{"formula": "non-crystalline Ti0.88Nb0.12Ox", "xc": "r²SCAN+rVV10", "remark": "a learned potential made the glass", "constant-volume specific heat (harmonic approximation, 500 K) [J g⁻¹ K⁻¹]": 0.776, "constant-volume specific heat (harmonic approximation, 600 K) [J g⁻¹ K⁻¹]": 0.806}